{"formula": "amorphous In-Ga-Zn oxide (In:Ga:Zn = 3:2:1)", "case": "O atom (bonded to 1 Ga and 2 Zn; 3.48 Å from the defect) at an O vacancy holding one H (charge +1; as H on metal; the missing O was bonded to 1 In, 1 Ga and 1 Zn; nearest metals Ga at 1.8 Å, In at 2.1 Å, Zn at 2.3 Å, Ga at 3.1 Å and In at 3.7 Å)", "xc": "LAK on r2SCAN geometries", "remark": "such values missed their lab check; a learned potential made the glass", "¹⁷O quadrupolar coupling constant C_Q [MHz]": 4.73}
{"formula": "a-Ga-Zn-O (cation ratio Ga:Zn = 1:2)", "case": "O atom (bonded to 1 Ga and 2 Zn; 3.31 Å from the defect) at an O vacancy holding one H (charge -1; as H on metal; the missing O was bonded to 1 Ga and 3 Zn; nearest metals Zn at 1.8 Å, Zn at 1.9 Å, Zn at 1.9 Å, Ga at 2.3 Å and Zn at 3.2 Å)", "xc": "LAK on r2SCAN geometries", "remark": "such values missed their lab check; a learned potential made the glass; metals trap two of the electrons, and in HSE06 such forms are almost never as stable as charge +1", "¹⁷O quadrupolar coupling constant C_Q [MHz]": -3.27}
{"formula": "a-In-Ga-O (cation ratio In:Ga = 1:2)", "case": "O atom (bonded to 1 In and 2 Ga; 3.85 Å from the defect) at an O vacancy holding two H (charge 0; as two H on metals; the missing O was bonded to 3 Ga; nearest metals Ga at 1.9 Å, Ga at 2.3 Å, Ga at 2.4 Å, Ga at 2.9 Å and Ga at 3.0 Å)", "xc": "r2SCAN", "remark": "such values missed their lab check; a learned potential made the glass", "¹⁷O quadrupolar coupling constant C_Q [MHz]": 5.24, "EFG tensor asymmetry": 0.11}
{"formula": "non-crystalline In–Ga–Zn oxide with [In]:[Ga]:[Zn] = 2:3:1", "case": "O atom (bonded to 2 Ga and 1 Zn at 1.81 to 1.98 Å), defect-free, melt-quenched sample 6", "xc": "LAK on r2SCAN geometries", "remark": "such values missed their lab check; a learned potential made the glass", "¹⁷O quadrupolar coupling constant C_Q [MHz]": 4.30}
{"formula": "a-Ga-Zn-O (cation ratio Ga:Zn = 2:1)", "case": "O atom (bonded to 1 Ga and 2 Zn; 2.98 Å from the defect) at an O vacancy (charge +2; the missing O was bonded to 2 Ga and 1 Zn; nearest metals Ga at 2.3 Å, Zn at 2.3 Å, Ga at 2.4 Å, Ga at 3.1 Å and Ga at 3.4 Å)", "xc": "r2SCAN", "remark": "such values missed their lab check; a learned potential made the glass; the sign means little, as η is near 1", "¹⁷O quadrupolar coupling constant C_Q [MHz]": -3.74, "EFG tensor asymmetry": 0.92}
{"formula": "amorphous In-Zn oxide (In:Zn = 5:1)", "case": "O atom (bonded to 4 In; 3.09 Å from the defect) at interstitial H (charge -1; as a hydroxyl; nearest metals In at 2.7 Å, In at 2.7 Å, In at 2.9 Å, In at 3.3 Å and In at 3.3 Å)", "xc": "HSE06 on r2SCAN geometries", "remark": "such values missed their lab check; a learned potential made the glass; metals trap two of the electrons, and in HSE06 such forms are almost never as stable as charge +1; includes a lasting rearrangement of the glass", "¹⁷O quadrupolar coupling constant C_Q [MHz]": 2.72}
{"formula": "a-Ga-Zn-O (cation ratio Ga:Zn = 1:1)", "case": "O atom (bonded to 2 Ga and 2 Zn; to 2 Ga and 1 Zn without the defect; 2.70 Å from the defect) at an O vacancy (charge +2; the missing O was bonded to 2 Ga and 1 Zn; nearest metals Zn at 1.5 Å, Ga at 2.1 Å, Ga at 2.9 Å, Zn at 3.1 Å and Ga at 3.3 Å)", "xc": "r2SCAN", "remark": "such values missed their lab check; a learned potential made the glass; includes a lasting rearrangement of the glass", "¹⁷O quadrupolar coupling constant C_Q [MHz]": -3.47, "EFG tensor asymmetry": 0.88}
{"formula": "amorphous form of Ga2O3", "case": "O atom (bonded to 3 Ga; 3.65 Å from the defect) at interstitial H (charge -1; as a hydroxyl; nearest metals Ga at 2.5 Å, Ga at 2.5 Å, Ga at 2.7 Å, Ga at 3.2 Å and Ga at 3.2 Å)", "xc": "r2SCAN", "remark": "such values missed their lab check; a learned potential made the glass; metals trap two of the electrons", "¹⁷O quadrupolar coupling constant C_Q [MHz]": 5.23, "EFG tensor asymmetry": 0.09}
{"formula": "amorphous In-Ga-Zn oxide (In:Ga:Zn = 1:2:1)", "case": "O atom (of a hydroxyl; neighbours Ga at 1.95 Å (which has 5 O), Zn at 1.97 Å (4 O); H at 0.990 Å; 0.99 Å from the defect) at interstitial H (charge +1; as a hydroxyl; nearest metals Zn at 2.2 Å, Zn at 2.6 Å, Ga at 2.7 Å, Ga at 2.8 Å and In at 2.9 Å)", "xc": "HSE06 on r2SCAN geometries", "remark": "such values missed their lab check; a learned potential made the glass", "¹⁷O quadrupolar coupling constant C_Q [MHz]": -6.06, "EFG tensor asymmetry": 0.63}
{"formula": "non-crystalline In–Ga–Zn oxide with [In]:[Ga]:[Zn] = 1:4:1", "case": "O atom (bonded to 1 In, 1 Ga and 1 Zn; 3.19 Å from the defect) at an O vacancy holding two H (charge +2; as one H on metal and a hydroxyl; the missing O was bonded to 1 In, 1 Ga and 2 Zn; nearest metals Zn at 1.9 Å, Zn at 2.0 Å, Ga at 2.2 Å, In at 2.4 Å and Ga at 3.5 Å)", "xc": "r2SCAN", "remark": "such values missed their lab check; a learned potential made the glass; the structure isn't a minimum in HSE06", "¹⁷O quadrupolar coupling constant C_Q [MHz]": 5.86, "EFG tensor asymmetry": 0.42}
{"formula": "a-In-Ga-O (cation ratio In:Ga = 1:5)", "case": "O atom (bonded to 3 Ga at 1.85 to 2.02 Å), defect-free, melt-quenched sample 8", "xc": "r2SCAN with semicore states", "remark": "such values missed their lab check; a learned potential made the glass", "¹⁷O quadrupolar coupling constant C_Q [MHz]": 6.93}
{"formula": "non-crystalline In–Ga–Zn oxide with [In]:[Ga]:[Zn] = 2:1:3", "case": "O atom (bonded to 2 In, 1 Ga and 1 Zn at 1.89 to 2.31 Å), defect-free, melt-quenched sample 4", "xc": "r2SCAN with semicore states", "remark": "such values missed their lab check; a learned potential made the glass", "¹⁷O quadrupolar coupling constant C_Q [MHz]": 2.20}
{"formula": "a-In-Zn-O (cation ratio In:Zn = 2:1)", "case": "O atom (bonded to 2 In and 2 Zn; 3.87 Å from the defect) at interstitial H (charge +1; as a hydroxyl; nearest metals Zn at 2.3 Å, In at 2.6 Å, In at 2.7 Å, In at 2.8 Å and In at 3.0 Å)", "xc": "r2SCAN", "remark": "such values missed their lab check; a learned potential made the glass", "¹⁷O quadrupolar coupling constant C_Q [MHz]": 1.46, "EFG tensor asymmetry": 0.78}
{"formula": "amorphous form of In2O3", "case": "O atom (bonded to 3 In; to 4 In without the defect; 1.72 Å from the defect) at an O vacancy holding two H (charge +2; as one H on metal and a hydroxyl; the missing O was bonded to 4 In; nearest metals In at 2.0 Å, In at 2.3 Å, In at 2.4 Å, In at 2.9 Å and In at 4.0 Å)", "xc": "LAK on r2SCAN geometries", "remark": "such values missed their lab check; a learned potential made the glass", "¹⁷O quadrupolar coupling constant C_Q [MHz]": 4.03}
{"formula": "a-In-Zn-O (cation ratio In:Zn = 1:3)", "case": "O atom (bonded to 3 In and 1 Zn at 2.08 to 2.35 Å), defect-free, melt-quenched sample 5", "xc": "LAK on r2SCAN geometries", "remark": "such values missed their lab check; a learned potential made the glass", "¹⁷O quadrupolar coupling constant C_Q [MHz]": 1.94}
{"formula": "non-crystalline In–Ga–Zn oxide with [In]:[Ga]:[Zn] = 1:3:2", "case": "O atom (bonded to 2 Ga and 1 Zn; 3.84 Å from the defect) at an O vacancy with one H 3.8 Å away (charge -1; as H on metal; the missing O was bonded to 3 Ga; the metals nearest to the vacant site are Ga at 1.4 Å, In at 2.1 Å, Zn at 2.4 Å, Ga at 3.3 Å and Ga at 3.4 Å)", "xc": "r2SCAN", "remark": "such values missed their lab check; a learned potential made the glass; metals trap two of the electrons, and in HSE06 such forms are almost never as stable as charge +1", "¹⁷O quadrupolar coupling constant C_Q [MHz]": 6.01, "EFG tensor asymmetry": 0.62}
{"formula": "a-In-Ga-O (cation ratio In:Ga = 2:1)", "case": "O atom (bonded to 2 In and 1 Ga; 3.39 Å from the defect) at an O vacancy (charge +2; the missing O was bonded to 2 In and 1 Ga; nearest metals Ga at 1.9 Å, In at 2.5 Å, In at 2.8 Å, In at 3.2 Å and In at 3.6 Å)", "xc": "HSE06 on r2SCAN geometries", "remark": "such values missed their lab check; a learned potential made the glass; includes a lasting rearrangement of the glass", "¹⁷O quadrupolar coupling constant C_Q [MHz]": 5.45}
{"formula": "amorphous In-Zn oxide (In:Zn = 1:2)", "case": "O atom (bonded to 2 In and 2 Zn; to 3 In and 2 Zn without the defect; 3.51 Å from the defect) at an O vacancy (charge +2; the missing O was bonded to 2 In and 2 Zn; nearest metals In at 2.4 Å, In at 2.4 Å, Zn at 2.5 Å, Zn at 2.5 Å and Zn at 2.8 Å)", "xc": "LAK on r2SCAN geometries", "remark": "such values missed their lab check; a learned potential made the glass; includes a lasting rearrangement of the glass", "¹⁷O quadrupolar coupling constant C_Q [MHz]": 2.69}
{"formula": "non-crystalline In–Ga–Zn oxide with [In]:[Ga]:[Zn] = 1:1:4", "case": "O atom (bonded to 2 In and 2 Zn at 1.91 to 2.18 Å), defect-free, melt-quenched sample 5", "xc": "LAK on r2SCAN geometries", "remark": "such values missed their lab check; a learned potential made the glass; the sign means little, as η is near 1", "¹⁷O quadrupolar coupling constant C_Q [MHz]": -2.16}
{"formula": "a-In-Ga-O (cation ratio In:Ga = 3:1)", "case": "O atom (bonded to 4 In at 2.06 to 2.27 Å), defect-free, melt-quenched sample 5", "xc": "LAK on r2SCAN geometries", "remark": "such values missed their lab check; a learned potential made the glass", "¹⁷O quadrupolar coupling constant C_Q [MHz]": -1.44}
{"formula": "a-In-Zn-O (cation ratio In:Zn = 1:1)", "case": "O atom (bonded to 3 In and 1 Zn; 2.67 Å from the defect) at an O vacancy with one H 2.0 Å away (charge -1; as H on metal; the missing O was bonded to 1 In and 3 Zn; the metals nearest to the vacant site are In at 1.6 Å, Zn at 1.9 Å, Zn at 2.1 Å, Zn at 2.6 Å and Zn at 3.3 Å)", "xc": "LAK on r2SCAN geometries", "remark": "such values missed their lab check; a learned potential made the glass; it may ionize in a larger cell; metals trap two of the electrons, and in HSE06 such forms are almost never as stable as charge +1", "¹⁷O quadrupolar coupling constant C_Q [MHz]": -2.72}
{"formula": "a-Ga-Zn-O (cation ratio Ga:Zn = 5:1)", "case": "O atom (bonded to 3 Ga at 1.79 to 1.93 Å), defect-free, melt-quenched sample 8", "xc": "r2SCAN with semicore states", "remark": "such values missed their lab check; a learned potential made the glass", "¹⁷O quadrupolar coupling constant C_Q [MHz]": 5.34}
{"formula": "a-InGaZnO4 at a low density of 5.53 g/cm³", "case": "O atom (bonded to 1 In and 2 Ga; 3.44 Å from the defect) at an O vacancy with one H 2.7 Å away (charge -1; as H on metal; the missing O was bonded to 1 Ga and 2 Zn; the metals nearest to the vacant site are Ga at 1.4 Å, Zn at 1.8 Å, Ga at 2.9 Å, Zn at 3.4 Å and Ga at 3.7 Å)", "xc": "HSE06 on r2SCAN geometries", "remark": "such values missed their lab check; a learned potential made the glass; metals trap two of the electrons, and in HSE06 such forms are almost never as stable as charge +1", "¹⁷O quadrupolar coupling constant C_Q [MHz]": 5.60}
{"formula": "non-crystalline In–Ga–Zn oxide with [In]:[Ga]:[Zn] = 3:1:1", "case": "O atom (bonded to 1 In, 1 Ga and 2 Zn; 3.80 Å from the defect) at interstitial H (charge -1; as a hydroxyl; nearest metals Zn at 2.3 Å, In at 2.4 Å, In at 2.5 Å, In at 3.0 Å and In at 3.2 Å)", "xc": "r2SCAN", "remark": "such values missed their lab check; a learned potential made the glass; it may ionize in a larger cell; metals trap two of the electrons, and in HSE06 such forms are almost never as stable as charge +1", "¹⁷O quadrupolar coupling constant C_Q [MHz]": -2.42, "EFG tensor asymmetry": 0.86}